DFT results

niobium cluster containing 4 atoms, supported on copper(111), lowest-energy 2D structure, lying flat by r2SCAN+rVV10 → shortest Nb-Nb distance within the cluster 2.40 Å, shortest distance to a surface Cu atom 2.54 Å, net Bader charge on the cluster 1.40 e, net Hirshfeld spin moment on the cluster 0.0 μB, adhesion energy against the free cluster frozen in this shape (positive if bound) 9.33 eV
niobium cluster containing 4 atoms, supported on tungsten(110), lowest-energy 3D or upright configuration by r2SCAN+rVV10 → shortest Nb-Nb distance within the cluster 2.38 Å, shortest distance to a surface W atom 2.65 Å, net Bader charge on the cluster 1.02 e, net Hirshfeld spin moment on the cluster 0.0 μB, adhesion energy against the free cluster frozen in this shape (positive if bound) 14.07 eV
Nb_3 cluster on monolayer MoS2, lowest-energy 3D or upright configuration by r2SCAN+rVV10 → shortest Nb-Nb distance within the cluster 2.21 Å, shortest distance to a surface S atom 2.33 Å, net Bader charge on the cluster 1.38 e, net Hirshfeld spin moment on the cluster 0.5 μB, adhesion energy against the free cluster frozen in this shape (positive if bound) 3.69 eV
Nb_2 cluster on monolayer WSe2, lowest-energy 3D or upright configuration by r2SCAN+rVV10 → shortest Nb-Nb distance within the cluster 2.03 Å, shortest distance to a surface Se atom 2.71 Å, net Bader charge on the cluster 0.47 e, net Hirshfeld spin moment on the cluster 2.0 μB, adhesion energy against the free cluster frozen in this shape (positive if bound) 1.34 eV